First-principles data

HSE06 on r2SCAN geometries run on a-InGaZnO4, O atom (bonded to 1 In, 2 Ga and 1 Zn; 2.58 Å from the defect) at an O vacancy holding two H (charge +2; as one H on metal and a hydroxyl; the missing O was bonded to 1 In, 1 Ga and 1 Zn; nearest metals Zn at 1.9 Å, Ga at 2.0 Å, In at 2.5 Å, Ga at 2.7 Å and Ga at 3.1 Å) (remark: such values missed their lab check; a learned potential made the glass; the sign means little, as η is near 1) finished: C_Q(¹⁷O) = 3.79 MHz